Formula  System  Theory  Remark  net growth per cycle (GPC) of Ru at 100 °C [atoms/nm²]
thermal ALD of Ru on Ru(0001) from Ru(tmm)(CO)3, then H2  doses: 10 Pa for 2 s then 100 Pa for 10 s, with 5 s purges, tmm: trimethylenemethane  a mean-field microkinetic model on RPBE//rev-vdW-DF2 (worse than guessing on published processes)  this model missed its lab check; the model has no sink for the precursor's carbon, so any that stays limits growth; no growth of Ru, with solid C favoured; that may be false, as this functional puts deposition too far uphill  0.032